Computed values

compound; symmetry; method; volume [A^3/atom]
orthorhombic Hf2 K1 O6 Sc1; Amm2, no. 38; LAK; 13.9
rhombohedral Hg1 S1 Se1 Zn1; R3m, no. 160; PET-OMat-S (machine-learned potential); 25.2